Computed values

| Crystal | Case | Method | d(Ge–Si) at the TS (bond formed) [Å] | d(Cl–H) at the TS (bond formed) [Å] | TS bond length of the Ge–Cl bond that is cleaved [Å] | TS bond length of the Si–H bond that is cleaved [Å] | Lower bound on the TS imaginary frequency [cm-1] |
|---|---|---|---|---|---|---|---|
| hydrogen-terminated Si(001)-2×1 surface | reaction GeCl4(g) + H* → GeCl3* + HCl(g) (exchange with a surface group; the two bonds swap partners) at a surface Si atom, lateral cell area of 2.36 nm² | r2SCAN+rVV10 | 2.91 | 2.04 | 3.02 | 1.78 | 521 |